Computed values

Compound & Symmetry & Method & C33 [GPa] & C44 [GPa] & Poisson's ratio (Hill) & vL (polycrystal) [km/s] & vt (polycrystal) [km/s] & θD from the mean sound velocity [K] \\
\hline
rhombohedral InScTe2 & R-3m & HSE06 & 58.38 & 27.11 & 0.237 & 3.386 & 1.988 & 208.8 \\